With time-dependent LDA, we obtain for UMo4Ir15 in R-3m a main peak position of the TDDFT energy-loss function of 30.9 eV. With time-dependent LDA, we obtain for tetragonal spinel CoV2O4 a main peak position of the TDDFT energy-loss function of 25.0 eV. With time-dependent LDA, we obtain for YMgAl intermetallic in R-3m a main peak position of the TDDFT energy-loss function of 12.9 eV. With time-dependent LDA, we obtain for Mg5Ir2Pt in I41/amd a main peak position of the TDDFT energy-loss function of 17.9 eV. With time-dependent LDA, we obtain for HfPd in Pnma a main peak position of the TDDFT energy-loss function of 19.5 eV.